V₄CuRe₃As₄ (I4mm) was studied in DFT (PBEsol), where its volume equals 14.1 Å³/atom. Within mBEEF, Ba2Se3S (P1) is found to have a formation energy of -1.61 eV/atom. Al4N2AsSb (Pmm2) was studied in DFT-LDA, where its formation energy equals -0.62 eV/atom. Within rVV10, Al₂Te₂ClBr (Cm) is found to have a volume of 32.2 Å³/atom. Within optB86b-vdW, Li₂ReBr₆ (R3̄) (remark: not the ground state) is found to have a calculated band gap of 0.72 eV. InAl₄AsSb₄ (R3m) (+0.75% uniaxial deformation along [112̄0]) was studied in hybrid DFT (HSE06), where its calculated smallest direct gap equals 0.500 eV. In the lab, CdSiP2 (I-42d) shows a band gap of 2.2 eV (chalcopyrite, 298 K). Within DFT-LDA, CdSiP₂ chalcopyrite is found to have a calculated band gap of 1.24 eV. Zn₄TaNbN₆ (C2) was studied in PET-OMat-S (machine-learned potential), where its volume equals 12.8 Å³/atom.